{"formula": "MoS5SeW2", "sg": "Cm, No. 8", "xc": "HSE06+D3(BJ)", "theoretical direct gap Eg,dir [eV]": 2.033, "hole conductivity effective mass (directional harmonic mean) [m_0]": 0.580}
{"formula": "Cd3Mg3S5Se", "sg": "P3m1, No. 156", "xc": "HSE06", "theoretical direct gap Eg,dir [eV]": 2.751}
{"formula": "GeSi2Sn", "sg": "Fmm2, No. 42", "case": "pressurized to 2 GPa", "xc": "HSE06", "theoretical direct gap Eg,dir [eV]": 0.726}
{"formula": "InLi5O4", "sg": "C2/m, No. 12", "xc": "LDA (VWN)", "theoretical direct gap Eg,dir [eV]": 2.503}